Computed values

Compound	Symmetry	Case	experimental value	Method	Remark	Result
PdTi₂Si₂	P4/mbm, #127	v_Ti (q = 0), cell size N_atoms = 30	-	r2SCAN	-	density of states within about 0.4 eV of the Fermi level 0.565 states/eV per atom
InNb₂Ti₂	C2/m, #12	(010) face, 11.1 Å slab	-	HSE06	-	density of states within about 0.2 eV of the Fermi level 0.849 states/eV per atom
NbRhCuIn	F-43m	(110) surface, 11.1 Å film	-	vdW-DF3-opt2	-	work function 4.63 eV
Sn₂ScLa₉	P4/mmm, #123	v_La (q = 0) (site 4 of 4), supercell size: 24 atoms, reference: pure elements	-	LDA	doubtful: it includes the strain energy of another functional's geometry	formation energy 1.79 eV
Zr2TaSe6	P-1	Sb substituting for Se (next to 2 Ta and 1 Zr), 1 in 24	-	HSE06+D3(BJ)	doubtful: it includes the strain energy of another functional's geometry	substitution energy 2.02 eV
PtSn₂Se₆	P3̄1m, #162	P_Se, site fraction 1/18	-	HSE06	doubtful	theoretical widest gap near the Fermi level 0.608 eV
Nb2Ni2GeSi	Pmc21	-	-	LDA	-	density of states within about 0.4 eV of the Fermi level 0.625 states/eV per atom
AlGaFe₂	Fm3̄m, #225	Fe_Al (q = 0), cell size N_atoms = 32	-	HSE06	doubtful: the cells may be in different spin or electronic states, so their differences needn't come from the stated change	density of states within about 0.4 eV of the Fermi level 0.294 states/eV per atom; spin polarisation near the Fermi level -27.41 %; net spin moment of the cell 40.88 μB; largest spin moment on one atom 3.161 μB
Ga8P3As5	P2	neutral As vacancy (site 2 of 3), 32-atom cell	-	PBEsol	-	theoretical widest gap near the Fermi level 0.329 eV; theoretical gap between filled and empty levels 0.000 eV
InYSe₃	R3c, #161	v_Y (q = 0), supercell size: 30 atoms, reference: pure elements	-	r2SCAN	-	formation energy 7.03 eV
LaYO₃ (lanthanum yttrium oxide)	C2/m, #12	-	-	PBEsol	doubtful	mean electron effective mass 1.34 electron masses
Al₂Ti₅C₂N	R3̄m, #166	-	-	HSE06	-	density of states within about 0.4 eV of the Fermi level 0.305 states/eV per atom
Ni₃Nb	P6₃/mmc, #194	(0001) face, 4.3 Å slab	-	HSE03	-	work function 4.85 eV
Sc₃Se	Cmcm, #63	(001) face, 4.2 Å slab	-	HSE06	-	work function 3.07 eV
MoPt	Pmma	-	-	HSE06	-	theoretical band gap 0.00 eV
PdAgO2	P2/m	neutral Pd vacancy (4-fold site), 24-atom cell, from the pure elements	-	mBEEF	doubtful: it includes the strain energy of another functional's geometry	formation energy 2.79 eV
Cu₃Sc₃Se₄S₂	Cm, #8	-	-	MACE-MPA-0 (machine-learned potential)	-	formation energy -1.16 eV per atom
CaCoNiSi2	I-4m2	-	-	PET-OMat-S (machine-learned potential)	without LO-TO splitting	highest zone-center phonon frequency 360 cm⁻¹
ZnCo₈Zr₃	Cm, #8	v_Zr (q = 0) (next to 12 Co and 4 Zr), supercell size: 36 atoms, reference: pure elements	-	PBEsol	doubtful: it relaxed to a cell whose proportions differ from the given one's by over 8%	formation energy 2.78 eV
AuFeLa₃	C2/m, #12	(010) face, 5.7 Å slab	-	HISS	-	density of states within about 0.2 eV of the Fermi level 0.701 states/eV per atom; spin polarisation near the Fermi level -2.09 %; largest spin moment on one atom 1.875 μB
alpha-cristobalite SiO2	P41212	-	SiO2 (phase not stated): band gap 9.0 eV (indirect)	LDA	-	theoretical widest gap near the Fermi level 5.520 eV; theoretical gap between filled and empty levels 5.520 eV
NbLaBa₂O₆	C2/m, #12	Sn_Nb, with 16.7% tin	-	r2SCAN	-	lattice constant a 10.54 Å; lattice constant b 6.100 Å; lattice constant c 6.179 Å; mean distance from the doped site to its 6 nearest neighbours 2.076 Å; change in volume per atom 0.469 %
Rh₂CaSi₂	I4/mmm, #139	(100) face, 8.1 Å slab	-	SCAN+rVV10	-	work function 4.25 eV
Ta₂Li₂Se₃S	P3m1, #156	As_Se (site 3 of 3), site fraction 1/12	-	HSE06	-	theoretical widest gap near the Fermi level 0.860 eV; theoretical gap between filled and empty levels 0.000 eV